TiC (titanium carbide) (space group Fm-3m), at the lattice parameters of HfC; PBE; density of states within about 0.2 eV of the Fermi level 0.177 states/eV per atom; mean Fermi velocity 5.334 10⁵ m/s; shear modulus (Hill average) 88.28 GPa; Young's modulus (Hill average) 199.6 GPa; elastic constant C11 155.4 GPa; elastic constant C12 57.27 GPa [experiment: unstrained TiC (cubic, Fm-3m): shear modulus = 182 GPa (293 K, polycrystal average from single-crystal data); unstrained TiC (phase not stated): Young's modulus = 450 GPa (fibre, tensile modulus)]